Calculated properties

DFT-PBEsol run on Bi3SbS3Te3, neutral S vacancy (next to 4 Bi and 2 Sb) in a sheet, 20-atom cell (remark: doubtful) finished: electron affinity = 4.50 eV